{"compound": "rock-salt MgO:Al,Li with 2 Al_Mg and 2 Li_Mg in 16 formula units", "system": "most stable configuration found, fully relaxed, P4/mmm symmetry, pseudocubic a ≤ b ≤ c", "method": "PBEsol on r2SCAN+rVV10 geometries", "remark": "not checked against measurements", "average BEC of Al along a [e]": 3.07, "avg. Al Born effective charge (BEC, bb component) [e]": 2.76, "mean aluminum Born dynamical charge along c [e]": 2.76, "average BEC of O along a [e]": -1.97, "avg. O Born effective charge (BEC, bb component) [e]": -1.95, "mean oxygen Born dynamical charge along c [e]": -1.95}